Computed values

PBEsol on r²SCAN+rVV10 geometries run on t-Hf₀.₅Zr₀.₅O₂ (101) slab in vacuum (P42/nmc, 5 cation layers), indexed on a 3.6 × 3.6 × 5.2 Å cell, Hf and Zr in alternate planes, with 1 HCl taken up on each face per 45 Å² cell (remark: not checked against measurements; sensitive to the arrangement of H) finished: absolute value of the vacuum-level discontinuity across the film = 0.02 eV
r²SCAN+rVV10 run on t-ZrO₂ (112) slab in vacuum (P42/nmc, 8 cation layers), indexed on a 3.6 × 3.6 × 5.2 Å cell, with 3 × (O replaced by NH) on each face per 37 Å² cell (remark: not checked against measurements; sensitive to the arrangement of H) finished: absolute value of the vacuum-level discontinuity across the film = 0.00 eV, ΔIP vs. bare film (bulk VBM reference, mean of both surfaces) = -0.69 eV
r²SCAN on r²SCAN+rVV10 geometries run on M-phase (P21/c) HfO₂ (010) film with 6 layers of metal ions and vacuum on both sides, with 4 H2O taken up on each face per 26 Å² cell (remark: not checked against measurements; some molecules are loosely bound and turn easily; sensitive to the arrangement of H) finished: absolute value of the vacuum-level discontinuity across the film = 0.00 eV
r²SCAN+rVV10 run on free-standing slab model of the anatase (I41/amd) TiO₂ (101) surface containing 4 cation layers, 2×1 cell, with 4 H2O taken up on each face per 39 Å² cell (remark: not checked against measurements; some molecules are loosely bound and turn easily; sensitive to the arrangement of H) finished: absolute value of the vacuum-level discontinuity across the film = 0.01 eV, ΔIP vs. bare film (bulk VBM reference, mean of both surfaces) = -0.13 eV